Simulation summary

Hf4TiS6Se4 [P3m1], -1% uniaxial strain along [1-100] by rVV10 -> lowest optical phonon at the zone centre (negative if imaginary) 12.92 cm⁻¹
Sn2Pb3Se2Te3 [R3m] by PBEsol0 -> calculated band gap 0.9 eV
Sb2S2Te [R3m] by rev-vdW-DF2 -> mean electron effective mass 0.40 m_e
AgAuInBS4 [I-4] by HSE06 -> calculated band gap 1.7 eV